compound	case	method	remark	binding energy E_b of the carbon 1s level with respect to the vacuum level of the surface without adsorbates (calibrated to one measured line) [eV]
fluorinated monoclinic HfO2(-111), with 18.3 F per nm²	C atom (bonded to 3 H and N; C-N 1.45 Å; one of 9 alike) of intact adsorbed Ta(NMe2)5, coverage 0.76 per nm²	r²SCAN ΔSCF on r²SCAN+rVV10 geometries	its lab check passed, but had no case like this; the surface is metastable, as it has a lower form; a bond of the surface opens	293.56